Calculated properties

[r2SCAN meta-GGA] Ba2SrUO6 (space group Fm-3m): gap to the next-higher conduction band = 0.79 eV, hole effective mass mp* = 1.7 m_e, mdh* = 14 m_e, Nv at 300 K = 1.4e+21 cm⁻³, VB1–VB2 splitting = 0.00 eV
[r2SCAN meta-GGA] Ba2ZnUO6 (space group Fm-3m): gap to the next-higher conduction band = 0.85 eV, hole effective mass mp* = 1.5 m_e, mdh* = 13 m_e, Nv at 300 K = 1.2e+21 cm⁻³, VB1–VB2 splitting = 0.00 eV
[r2SCAN meta-GGA] cubic AmRa₂NaO₆ (space group Fm3̄m): gap to the next-higher conduction band = 0.00 eV, VB1–VB2 splitting = 0.71 eV
[r2SCAN meta-GGA] rhombohedral NpCa₂KO₆ (space group R3): gap to the next-higher conduction band = 0.91 eV, hole effective mass mp* = 4.8 m_e, mdh* = 3.8 m_e, Nv at 300 K = 1.9e+20 cm⁻³, VB1–VB2 splitting = 0.18 eV